First-principles data

| Crystal | Space group | Method | Remark | Mixing energy relative to Ir and Ni in the Fm-3m structure [meV per atom] |
|---|---|---|---|---|
| Ni3Ir | Pm-3m, No. 221 | DFT (PBEsol) | doubtful: it includes the strain energy of another functional's geometry | 46.92 |